Simulation summary

Calculations on Al2GaNP2 (space group No. 44) with vdW-DF-C09 yield a calculated smallest direct gap of 0.836 eV.
With HSE, we obtain for F6LiPdRb (space group No. 149) a calculated smallest direct gap of 4.605 eV.
With r2SCAN+rVV10, we obtain for CuN2P (space group No. 122) a calculated smallest direct gap of 2.352 eV.
With HSE, we obtain for LiSe2Y (space group No. 166) a calculated smallest direct gap of 3.618 eV.
Measurements on PbSe (Fm-3m) find a smallest direct gap of 0.29 eV (rocksalt, 300 K). Calculations on clausthalite (lead(II) selenide) with HSE yield a calculated smallest direct gap of 0.780 eV.
With DD-r2SCANH, we obtain for PbBiO2F (space group P21/m) a calculated smallest direct gap of 4.202 eV.
With HSE, we obtain for CsLi2P (space group No. 59) a calculated smallest direct gap of 1.760 eV.
With HSE03, we obtain for Br4Cl2CsLiSn (space group No. 5) a calculated smallest direct gap of 3.193 eV.